[r²SCAN+rVV10 on rescaled r²SCAN geometries] Ni-Al compound Ni2Al3 (P-3m1), Cl_i diffusion (remark: not checked against measurements; the lowest interstitial has a host atom off its site, which may take a high barrier to reach; in the undisturbed crystal it would dissolve less, bind to vacancies much more strongly and perhaps move faster; the barrier for three-dimensional diffusion is at rougher settings; one hop wasn't confirmed by a DFT saddle, so a barrier may be higher; reaching this path from the most stable site may cost more): classical energy barrier to three-dimensional migration (no ZPE) = 3.32 eV, migration energy Em for three-dimensional diffusion including r2SCAN ZPE = 3.30 eV
[PBEsol on rescaled r²SCAN geometries] ruthenium oxide RuO2 (P4_2/mnm), C_i diffusion (remark: not checked against measurements; run without spin, though r2SCAN would give the crystal moments; one hop wasn't confirmed by a DFT saddle, so a barrier may be higher): classical energy barrier to three-dimensional migration (no ZPE) = 1.21 eV, migration energy Em for three-dimensional diffusion including r2SCAN ZPE = 1.15 eV
[RPBE on rescaled r²SCAN geometries] niobium boride NbB2 (P6/mmm), O_i diffusion (remark: not checked against measurements; the real crystal is probably full of vacancies, unlike this ideal one): classical energy barrier to three-dimensional migration (no ZPE) = 1.20 eV, migration energy Em for three-dimensional diffusion including r2SCAN ZPE = 1.15 eV
[DFT-r2SCAN] Ru2Al3 (I4/mmm), S migration by the interstitial mechanism (remark: not checked against measurements): classical energy barrier to three-dimensional migration (no ZPE) = 3.10 eV, migration energy for three-dimensional diffusion including zero-point energy = 3.08 eV
[PBEsol on rescaled r²SCAN geometries] Ru-Al compound RuAl (Pm-3m), Br_i diffusion (remark: not checked against measurements; the small cell strains the interstitial, raising its energy; the small cell strains the saddle, raising its energy): classical energy barrier to three-dimensional migration (no ZPE) = 1.03 eV, migration energy Em for three-dimensional diffusion including r2SCAN ZPE = 1.01 eV
[DFT-r2SCAN] Ti-Al compound TiAl3 (I4/mmm), S_i diffusion (remark: not checked against measurements): classical energy barrier to three-dimensional migration (no ZPE) = 1.05 eV, migration energy for three-dimensional diffusion including zero-point energy = 1.02 eV
[r²SCAN+rVV10 on rescaled r²SCAN geometries] Pd (Fm-3m), P migration by the interstitial mechanism (remark: not checked against measurements; run without spin, though r2SCAN would give the crystal moments): classical energy barrier to three-dimensional migration (no ZPE) = 1.41 eV, migration energy Em for three-dimensional diffusion including r2SCAN ZPE = 1.38 eV
[RPBE on rescaled r²SCAN geometries] molybdenum phosphide MoP (P-6m2), B_i diffusion (remark: not checked against measurements): classical energy barrier to three-dimensional migration (no ZPE) = 1.58 eV, migration energy Em for three-dimensional diffusion including r2SCAN ZPE = 1.59 eV
[DFT-r2SCAN] ScAl (Pm-3m), S migration by the interstitial mechanism (remark: not checked against measurements; the whole cell distorts at a saddle, so it may depend much on the cell's size): classical energy barrier to three-dimensional migration (no ZPE) = 1.12 eV, migration energy for three-dimensional diffusion including zero-point energy = 1.10 eV
[PBEsol on rescaled r²SCAN geometries] zirconium carbide ZrC (Fm-3m), O_i diffusion, at the energy minimum O displaces one C atom and sits on its lattice site (remark: not checked against measurements; reaching this path from the most stable site may cost more): classical energy barrier to three-dimensional migration (no ZPE) = 2.18 eV, migration energy Em for three-dimensional diffusion including r2SCAN ZPE = 2.21 eV
[RPBE on rescaled r²SCAN geometries] niobium nitride NbN (P-6m2), O_i diffusion (remark: not checked against measurements; a lower path may have been missed): classical energy barrier to three-dimensional migration (no ZPE) = 3.73 eV, migration energy Em for three-dimensional diffusion including r2SCAN ZPE = 3.67 eV
[PBEsol on rescaled r²SCAN geometries] tantalum aluminum carbide Ta2AlC (P6_3/mmc), F_i diffusion (remark: not checked against measurements): classical energy barrier to three-dimensional migration (no ZPE) = 8.09 eV, migration energy Em for three-dimensional diffusion including r2SCAN ZPE = 8.12 eV
[PBEsol on rescaled r²SCAN geometries] rhodium silicide RhSi (Pnma), S_i diffusion, via a kick-out step in which S replaces a lattice Si atom (remark: not checked against measurements): classical energy barrier to three-dimensional migration (no ZPE) = 1.16 eV, migration energy Em for three-dimensional diffusion including r2SCAN ZPE = 1.13 eV
[DFT-r2SCAN] titanium aluminum nitride TiAlN2 (I4_1/amd), P_i diffusion, at the energy minimum P displaces one N atom and sits on its lattice site (remark: not checked against measurements; the small cell strains the interstitial, raising its energy; the small cell strains the saddle, raising its energy): classical energy barrier to three-dimensional migration (no ZPE) = 2.35 eV, migration energy for three-dimensional diffusion including zero-point energy = 2.34 eV
[r²SCAN+rVV10 on rescaled r²SCAN geometries] Pd2Si (P-62m), B migration by the interstitial mechanism (remark: not checked against measurements): classical energy barrier to three-dimensional migration (no ZPE) = 1.34 eV, migration energy Em for three-dimensional diffusion including r2SCAN ZPE = 1.33 eV